DFT results

DFT-HSE06 gives the (0001) face of Rb2LiGaF6 [#166] (top layer a half layer of Li, then RbF3, from the bulk band edges) an ionization energy of 8.0 eV.
r2SCAN+rVV10 with HSE06 band edges gives Nb on Sn's site in 1T-SnSe2 [P-3m1] (in the growth that favours it most) a formation energy with the Fermi level at midgap of 0.70 eV.